DFT results

Q: What does PBE give for L10 CuNi?
A: The mean Fermi velocity is 2.795 10⁵ m/s.

Q: What does r2SCAN+rVV10 give for C2SiZr in P3m1, no. 156?
A: The calculated smallest direct gap is 1.184 eV.

Task: estimate the PBEsol result for TiMo2 in I4/mmm.
Answer: resistivity times mean free path, ρλ (mean over directions) 7.421 10⁻¹⁶ Ω m², resistivity times mean free path, ρλ (in the basal plane) 6.031 10⁻¹⁶ Ω m², Poisson's ratio (Hill average) 0.306, longitudinal speed of sound in a polycrystal 6.220 km/s, transverse speed of sound in a polycrystal 3.290 km/s and elastic Debye temperature 440.8 K

Q: What does r²SCAN give for beta1-AlCu3 (at 20 GPa)?
A: The volume is 10.9 Å³/atom.

Task: estimate the PBEsol result for CuTi in Pmma, no. 51.
Answer: density of states within about 0.2 eV of the Fermi level 1.117 states/eV per atom, mean Fermi velocity 2.734 10⁵ m/s, spin polarisation near the Fermi level 2.37 %, shear modulus (Hill average) 46.28 GPa, Young's modulus (Hill average) 125.2 GPa and largest spin moment on one atom 0.085 μB
Experiment gives CuTi (amorphous) a Young's modulus of 96.7 GPa (293 K).

Task: estimate the MACE-MPA-0 (machine-learned potential) result for C15 CaNi2 in Fd-3m.
Answer: volume 15.5 Å³/atom

Task: estimate the MACE-MPA-0 (machine-learned potential) result for LaRhSi3 in I4mm.
Answer: volume 18.3 Å³/atom

Q: What does r²SCAN give for α-Zr in P63/mmc?
A: The resistivity times mean free path, ρλ (in the basal plane) is 16.61 10⁻¹⁶ Ω m² and the resistivity times mean free path, ρλ (along c) is 11.78 10⁻¹⁶ Ω m².